{"compound": "free-standing monolayer h-BN hosting Ge at one B site beside one missing N atom", "method": "rev-vdW-DF2", "stable charge state at midgap Fermi level [e]": 0.00}
{"compound": "amorphous indium gallium zinc oxide with an atomic ratio of In:Ga:Zn = 4:2:3", "system": "Ga atom (bonded to 4 O at 1.84 to 1.88 Å), defect-free, quenched sample 3", "method": "HSE06 on r²SCAN geometries", "remark": "such values missed their lab check; a learned potential made the glass", "⁷¹Ga NMR quadrupolar coupling parameter C_Q [MHz]": 18.4}